Computed values

[DFT (r2SCAN)] YCoNiGa2 in I-4m2: n(Y 4d) per atom summed over filled states = 2.0, occupied Y 4d band centre relative to E_F = -2.40 eV, n(Co 3d) per atom summed over filled states = 7.9, occupied Co 3d band centre relative to E_F = -1.81 eV, n(Ni 3d) per atom summed over filled states = 8.9, occupied Ni 3d band centre relative to E_F = -1.86 eV
[r²SCAN+rVV10] triclinic C13H28N2O13 in P1: density-of-states mass of conduction electrons = 2.5 m₀, conduction band effective density of states N_c at 300 K = 9.6e+19 cm⁻³, energy separation to the next conduction band = 0.26 eV, valence-band hole effective mass = 11 m₀, hole DOS mass m_dh = 7.5 m₀, N_V (300 K) = 5.2e+20 cm⁻³
[DFT (r2SCAN)] Mg3IrAg2 in Cmmm: real part of the relative permittivity at 633 nm = -12, imaginary part of the dielectric constant at a wavelength of 633 nm = 11
[DFT (r2SCAN)] KOsO4 in I41/a: total magnetic moment per atom = 0.00 μB per atom